DFT results

| Crystal | Space group | Case | Theory | Result |
|---|---|---|---|---|
| RbFr3BrCl3 | Amm2 | in the unit cell of Fr3KBrCl3 | PBEsol | median optical transition energy 9.741 eV |
| AlGa3As3Sb | R3m | +2.4% biaxial strain in (0001), no Poisson relaxation | HSE06 | calculated bandgap 0.48 eV |